Computed values

N12 gives CdHgSeTe in Pm (uniaxial strain ε = -0.8% along [001]) a strain energy per atom of 0.287 meV atom⁻¹ and a σ (uniaxial, tension positive) of -0.307 GPa.

r²SCANh gives AsGaIn2P2 in C2 an E_mix (ref. Ga3P2As and In3P2As, both C222) of 13.88 meV atom⁻¹.